Formula & Space group & Case & Method & Work function [eV] \\
\hline
tetragonal La$_{3}$Cu$_{4}$As$_{4}$O$_{2}$(105) surface & I4/mmm & - & DFT (r2SCAN) & 3.5 \\
monoclinic ScHf$_{5}$N$_{5}$(201) surface & C2/m & - & DFT (r2SCAN) & 2.7 \\
tetragonal ScTiN$_{2}$(001) surface & I4$_{1}$/amd & - & DFT (r2SCAN) & 2.5 \\
monoclinic Ce$_{2}$CoSi$_{2}$(20$\bar{1}$) surface & C2/m & - & DFT (r2SCAN) & 2.9 \\
tetragonal LaHfPd$_{6}$(113) surface & P4/mmm & - & DFT (r2SCAN) & 3.9 \\
hexagonal MnAl$_{2}$Si(10$\bar{1}$2) surface & P6$_{3}$/mmc & - & DFT (r2SCAN) & 4.2 \\
tetragonal Zr$_{2}$Be$_{2}$Tl(301) surface & P4/mbm & - & DFT (r2SCAN) & 3.8 \\
HoScOs & Pnma & (102) surface & DFT (r2SCAN) & 3.2 \\
monoclinic KPb$_{4}$S$_{5}$(201) surface & C2/m & - & r2SCAN+rVV10 & 4.6 \\
orthorhombic Li$_{2}$Ca$_{6}$Zn(010) surface & Fmmm & - & DFT (r2SCAN) & 2.9 \\
orthorhombic YZr$_{2}$N$_{2}$(103) surface & Immm & - & DFT (r2SCAN) & 3.0 \\
tetragonal Hf$_{3}$Zr$_{2}$Si$_{4}$(110) surface & P4$_{1}$2$_{1}$2 & - & DFT (r2SCAN) & 4.3 \\